Simulation summary

bond scission of adsorbed CH3C(C)C(CH3)CO that gives CH2C(C)C(CH3)CO* and H* on ruthenium (10-15) by optB88-vdW//rev-vdW-DF2 (remark: not checked against measurements) -> surface reaction energy ΔE, each adsorbate in its own cell -0.50 eV